Simulation summary

According to HSE06, the (010) surface of Ag2CdSiS3Se (Cm) (7.8 Å film) has a conduction band minimum below the vacuum level of 4.12 eV.
According to PBEsol, the point defect Sb_{Co} in fct CoPt (1 out of 16) has a ΔE_sub of 0.04 eV.
At the HISS level, the (100) surface of In3Sn (I4/mmm) (4.7 Å film) (remark: doubtful: it includes the strain energy of another functional's geometry) shows a surface energy σ of 0.48 J m-2.
At the r²SCAN level, LiNbFeSn (#216) shows a lattice parameter a of 6.119 Å, a crystal density of 7.955 g/cc, a mean distance to the closest neighbouring atom of 2.650 Å and a smallest interatomic separation of 2.650 Å.
At the SevenNet-l3i5 (machine-learned potential) level, RbKMgSnTe4 (#23) shows an incompressibility of 17 GPa.
At the r²SCAN level, CaRhNiSi2 (#119) shows a calculated energy gap of 0.00 eV.
According to MS0, a (10-10)-oriented surface of Na6OTe2 (#164) (5.9 Å thick film) has a calculated smallest valence-to-conduction band gap at the same k-point of 1.275 eV.
According to PBEsol, TaWB (P4/mbm) has a mean atomic volume of 12.7 A^3/atom.
According to PBEsol, a (10-10)-oriented surface of La3Rh2PtSn3 (#189) (19.4 Å thick film) has a vacuum work function of 2.81 eV.
According to LDA, V4AgS8 (I-4m2) has a D(E) averaged from about 0.4 eV below to about 0.4 eV above E_F of 0.905 states/eV per atom.
According to PBEsol, the neutral point defect Ba_{i} in BaAlGe (#194) (48-atom simulation cell) has a D(E) averaged from about 0.4 eV below to about 0.4 eV above E_F of 0.433 states/eV per atom.
At the HSE06 level, the point defect P_{Bi} in BaLaNiBiO6 (#8) (1 out of 4) (remark: doubtful: it includes the strain energy of another functional's geometry) shows a ΔE_sub of -10.10 eV.